Computed values

tetragonal intermetallic FeZn3 (I4/mmm, no. 139) by GGA-PBEsol -> density of states within about 0.4 eV of the Fermi level 0.556 states/eV per atom, spin polarisation near the Fermi level -37.06 %, largest spin moment on one atom 1.496 μB
Sc2ZrIn (I4/mmm) by r²SCAN -> density of states within about 0.2 eV of the Fermi level 1.327 states/eV per atom, mean Fermi velocity 2.195 10⁵ m/s
monoclinic KRhSeS (C2/m, no. 12) by PBEsol+DMFT -> largest lasting moment of a d shell in the paramagnet 0.032 μB, largest instantaneous moment of a d shell 1.162 μB
1T-ZrTe2 (P-3m1), Ga substituting for Zr, 11.1% Ga by GAM -> density of states within about 0.4 eV of the Fermi level 0.366 states/eV per atom
tetragonal intermetallic TiTa5Pt2 (P-4m2, no. 115), neutral vacant Pt site (VPt), 32 atoms per supercell by GGA-PBEsol -> density of states within about 0.4 eV of the Fermi level 0.820 states/eV per atom
monoclinic InGa4BP6 (Cm, no. 8) by r2SCAN-L -> mean electron mass 0.22 electron masses
Na2PbMnBr6 (R3), neutral Br vacancy (site 2 of 2), 30-atom cell by r²SCAN -> largest spin moment on one atom 4.604 μB
NiWO4 (P2/c), Au substituting for Ni, 1 in 4 by GGA-PBEsol (remark: not the ground state; doubtful: the moment doesn't fit the electron count, so bands are partly filled on this k-mesh) -> net spin moment of the cell 5.615 μB, largest spin moment on one atom 1.520 μB